Q: What does r2SCAN shifted to the HSE06 gap give for La2GeTaN5 (Cmc21)?
A: The long-wavelength refractive index is 2.75, the electronic part of the relative permittivity (εel) is 7.55, the refractive index at 589 nm is 2.99, the Δn(λ → ∞) is 0.223, the optical birefringence at 589 nm is 0.278 and the energy at which direct absorption first reaches 1 per micrometre is 1.88 eV.

Q: What does r2SCAN+rVV10 shifted to the HSE06 gap give for C₁₀H₂₀Br₂GeS₄ (P2/c)?
A: The long-wavelength refractive index is 1.86, the electronic part of the relative permittivity (εel) is 3.45, the refractive index at 589 nm is 1.90, the Δn(λ → ∞) is 0.106, the optical birefringence at 589 nm is 0.134 and the Abbe coefficient is 24.

Task: estimate the r2SCAN shifted to the HSE06 gap result for GdO₆RuSr₂ (P2₁/c).
Answer: long-wavelength refractive index 2.23, electronic part of the relative permittivity (εel) 4.99, refractive index at 589 nm 2.38, Δn(λ → ∞) 0.012, optical birefringence at 589 nm 0.026 and energy at which direct absorption first reaches 1 per micrometre 2.93 eV

Q: What does r2SCAN shifted to the HSE06 gap give for AcGeO₄Rb (P2₁/m)?
A: The long-wavelength refractive index is 1.71, the electronic part of the relative permittivity (εel) is 2.92, the refractive index at 589 nm is 1.73, the Δn(λ → ∞) is 0.048, the optical birefringence at 589 nm is 0.050 and the Abbe coefficient is 48.

Task: estimate the r2SCAN+rVV10 shifted to the HSE06 gap result for Ca6Br5Cl7 (Amm2).
Answer: long-wavelength refractive index 1.70, electronic part of the relative permittivity (εel) 2.88, refractive index at 589 nm 1.72, Δn(λ → ∞) 0.040, optical birefringence at 589 nm 0.043 and Abbe coefficient 41

Q: What does r2SCAN+U shifted to the HSE06 gap give for RbMnF4·H2O (C2/c)?
A: The long-wavelength refractive index is 1.50, the electronic part of the relative permittivity (εel) is 2.24, the refractive index at 589 nm is 1.51, the Δn(λ → ∞) is 0.070, the optical birefringence at 589 nm is 0.075 and the Abbe coefficient is 55.

Q: What does r2SCAN+U shifted to the HSE06 gap give for LiNiPt2O6 (C2/m)?
A: The long-wavelength refractive index is 2.48, the electronic part of the relative permittivity (εel) is 6.14, the refractive index at 589 nm is 3.01, the Δn(λ → ∞) is 0.603, the optical birefringence at 589 nm is 1.221 and the energy at which direct absorption first reaches 1 per micrometre is 2.22 eV.

Q: What does r2SCAN shifted to the HSE06 gap give for Cs6U5O12(AsO4)4 (P-1)?
A: The long-wavelength refractive index is 1.76, the electronic part of the relative permittivity (εel) is 3.10, the refractive index at 589 nm is 1.79, the Δn(λ → ∞) is 0.081, the optical birefringence at 589 nm is 0.069 and the Abbe coefficient is 33.

Task: estimate the r2SCAN+rVV10 shifted to the HSE06 gap result for CsS₅SiTa (P1̄).
Answer: long-wavelength refractive index 2.57, electronic part of the relative permittivity (εel) 6.62, refractive index at 589 nm 2.96, Δn(λ → ∞) 0.613, optical birefringence at 589 nm 1.019 and energy at which direct absorption first reaches 1 per micrometre 1.70 eV

Task: estimate the r2SCAN+rVV10 shifted to the HSE06 gap result for Br₆DyGd (C2).
Answer: long-wavelength refractive index 1.84, electronic part of the relative permittivity (εel) 3.37, refractive index at 589 nm 1.87, Δn(λ → ∞) 0.029, optical birefringence at 589 nm 0.032 and Abbe coefficient 31

Task: estimate the r2SCAN shifted to the HSE06 gap result for Br₃Cu₃P₄S₃ (Pnma).
Answer: long-wavelength refractive index 2.33, electronic part of the relative permittivity (εel) 5.43, refractive index at 589 nm 2.47, Δn(λ → ∞) 0.174, optical birefringence at 589 nm 0.220 and energy at which direct absorption first reaches 1 per micrometre 3.06 eV

Q: What does r2SCAN shifted to the HSE06 gap give for Gd₄O₇S₃Si₂ (I4₁/amd)?
A: The long-wavelength refractive index is 2.17, the electronic part of the relative permittivity (εel) is 4.69, the refractive index at 589 nm is 2.24, the Δn(λ → ∞) is 0.000, the optical birefringence at 589 nm is 0.001 and the Abbe coefficient is 23.

Task: estimate the r2SCAN shifted to the HSE06 gap result for BaNb₄O₁₇Ti₃ (Cmcm).
Answer: long-wavelength refractive index 2.24, electronic part of the relative permittivity (εel) 5.03, refractive index at 589 nm 2.33, Δn(λ → ∞) 0.051, optical birefringence at 589 nm 0.049 and Abbe coefficient 20

Task: estimate the r2SCAN shifted to the HSE06 gap result for Y3TaO7 (P1).
Answer: long-wavelength refractive index 1.98, electronic part of the relative permittivity (εel) 3.92, refractive index at 589 nm 2.01, Δn(λ → ∞) 0.067, optical birefringence at 589 nm 0.070 and Abbe coefficient 40

Task: estimate the r2SCAN+rVV10 shifted to the HSE06 gap result for C6H8NO3P (P21).
Answer: long-wavelength refractive index 1.71, electronic part of the relative permittivity (εel) 2.93, refractive index at 589 nm 1.75, Δn(λ → ∞) 0.230, optical birefringence at 589 nm 0.259 and Abbe coefficient 29

Task: estimate the r2SCAN+rVV10 shifted to the HSE06 gap result for BrCdI (P3m1).
Answer: long-wavelength refractive index 2.14, electronic part of the relative permittivity (εel) 4.56, refractive index at 589 nm 2.22, Δn(λ → ∞) 0.042, optical birefringence at 589 nm 0.049 and Abbe coefficient 18

Q: What does r2SCAN shifted to the HSE06 gap with spin–orbit coupling give for full-Heusler AuBiSr₂?
A: The long-wavelength refractive index is 5.47, the electronic part of the relative permittivity (εel) is 30.0, the refractive index at 589 nm is 2.80, the energy at which direct absorption first reaches 1 per micrometre is 0.39 eV, the calculated absorption onset energy minus bandgap is 0.07 eV and the energy at which direct absorption first reaches 10 per micrometre is 0.76 eV.

Q: What does r2SCAN+rVV10 shifted to the HSE06 gap give for C₁₄H₈N₂ (P2₁/c)?
A: The long-wavelength refractive index is 1.97, the electronic part of the relative permittivity (εel) is 3.86, the refractive index at 589 nm is 2.10, the Δn(λ → ∞) is 0.794, the optical birefringence at 589 nm is 0.995 and the Abbe coefficient is 8.4.

Q: What does r2SCAN+U shifted to the HSE06 gap give for BaF₆Mn (Fm3̄m)?
A: The long-wavelength refractive index is 1.45, the electronic part of the relative permittivity (εel) is 2.09, the refractive index at 589 nm is 1.46, the Abbe coefficient is 40, the energy at which direct absorption first reaches 1 per micrometre is 6.19 eV and the calculated absorption onset energy minus bandgap is 0.38 eV.

Q: What does r2SCAN shifted to the HSE06 gap give for As₂GeLi₂ (P2₁/c)?
A: The long-wavelength refractive index is 3.15, the electronic part of the relative permittivity (εel) is 9.94, the refractive index at 589 nm is 4.08, the Δn(λ → ∞) is 0.495, the optical birefringence at 589 nm is 0.960 and the energy at which direct absorption first reaches 1 per micrometre is 1.68 eV.

Task: estimate the r2SCAN+U shifted to the HSE06 gap result for BaFe₂O₅Y (P4/mmm).
Answer: long-wavelength refractive index 2.57, electronic part of the relative permittivity (εel) 6.63, Δn(λ → ∞) 0.927, optical birefringence at 589 nm 1.312, energy at which direct absorption first reaches 1 per micrometre 1.65 eV and calculated absorption onset energy minus bandgap 0.03 eV

Q: What does r2SCAN shifted to the HSE06 gap give for LaO₈PaV₂ (I4̄)?
A: The long-wavelength refractive index is 2.47, the electronic part of the relative permittivity (εel) is 6.12, the refractive index at 589 nm is 3.45, the Δn(λ → ∞) is 0.313, the optical birefringence at 589 nm is 0.779 and the energy at which direct absorption first reaches 1 per micrometre is 1.58 eV.

Q: What does r2SCAN shifted to the HSE06 gap give for LaSSe (P2₁/c)?
A: The long-wavelength refractive index is 3.21, the electronic part of the relative permittivity (εel) is 10.3, the refractive index at 589 nm is 3.67, the Δn(λ → ∞) is 0.879, the optical birefringence at 589 nm is 1.132 and the energy at which direct absorption first reaches 1 per micrometre is 1.77 eV.

Q: What does r2SCAN+U+rVV10 shifted to the HSE06 gap give for Cl₈MnNa₂Np (P2/m)?
A: The long-wavelength refractive index is 1.77, the electronic part of the relative permittivity (εel) is 3.13, the refractive index at 589 nm is 1.82, the Δn(λ → ∞) is 0.060, the optical birefringence at 589 nm is 0.078 and the energy at which direct absorption first reaches 1 per micrometre is 2.72 eV.